Calculated properties

Compound & System & Functional & Remark & CBM weight on C [%] & E$_{c}$(minority spin) − E$_{c}$(majority spin) [eV] \\
\hline
cubic BN (F-43m) doped with C on 1.56% of the B sites (1.3×10²¹ cm⁻³) & regular array of uncharged dopant atoms, r2SCAN-optimized cell of the undoped host, site point group 3m, spin-orbit effects omitted & HSE06 on r2SCAN geometries & not checked against measurements & 4.7 & -0.151 \\